Computed values

- low-density a-InGaZnO4 (ρ = 5.24 g/cm³), Ga atom (neighbours O at 1.84, 1.86, 1.87 and 1.89 Å; nearest metal Ga at 3.07 Å; 6.39 Å from the defect) at an O vacancy holding one H (charge 0; as H on metal; the missing O was bonded to 1 In and 2 Zn; nearest metals Zn at 1.9 Å, In at 2.4 Å, Zn at 2.9 Å, Ga at 3.1 Å and Ga at 3.4 Å): LAK on r2SCAN geometries (remark: not checked against measurements; a learned potential made the glass; the structure isn't a minimum in HSE06; the isotropic part lacks core polarization; this form is never the stable one in HSE06) ⁶⁹Ga Fermi-contact hyperfine constant 33.9 MHz, ⁶⁹Ga hyperfine tensor principal component with the smallest absolute value 32.2 MHz, intermediate-magnitude principal component of the gallium-69 hyperfine interaction 32.7 MHz, principal ⁶⁹Ga HFCC (largest in magnitude) 36.8 MHz